Task: estimate the GGA-PBEsol result for Ra3Sr3S2O4 (space group P-1, no. 2) (remark: doubtful: the cell and its end members may not have kept one structure).
Answer: alloy formation enthalpy from the R-3m parent compounds RaSrS2 and RaSrO2 96.95 meV/atom